DFT results

formula & case & functional & remark & Hf–S distance between the reacting atoms in the transition state [angstrom] & Hf–O distance between the reacting atoms in the transition state [angstrom] & O–Cu distance between the reacting atoms in the transition state [angstrom] & S–Cu distance between the reacting atoms in the transition state [angstrom] \\
\hline
clean Cu(111) & reaction [C4H9S]* + Hf(OtBu)4 → OtBu* + [C4H9S]Hf(OtBu)3* (Hf(OtBu)4 = tetrakis(tert-butoxo)hafnium) at a full inhibitor layer of butanethiol (bound by BuSH → C4H9S* + ½ H2; 6.1 per nm²), less one molecule per cell,, 1.48 nm² surface unit cell & r²SCAN+rVV10 & a surface atom is drawn up, over an unknown barrier; an inhibitor lifts off the surface, over an unknown barrier; an unconfirmed saddle & 2.68 & 3.04 & 1.80 & 2.11 \\